Sn2CoFe in P6/mmm, +3.6% biaxial strain in the (0001) plane, other dimensions held by GGA-PBE (remark: doubtful) → energy difference ΔE with respect to the unstrained lattice 36.32 meV per atom